First-principles data

amorphous InGaZnO4, Zn atom (bonded to 5 O; 3.70 Å from the defect) at an O vacancy holding one H (charge +1; as H on metal; the missing O was bonded to 3 In and 1 Ga; nearest metals In at 2.1 Å, In at 2.2 Å, Ga at 2.3 Å, In at 2.3 Å and Ga at 3.3 Å) / HSE06 on r²SCAN geometries (remark: such values missed their lab check; a learned potential made the glass) / ⁶⁷Zn quadrupole coupling constant (C_Q) -8.9 MHz